DFT results

* gamma-Ni₂SiO₄, Te replacing Ni, 1-in-8 replacement: DFT-HSE06 average distance from the dopant site to its 6 nearest neighbors 2.405 angstrom, relative variation of the volume per atom 12.50 %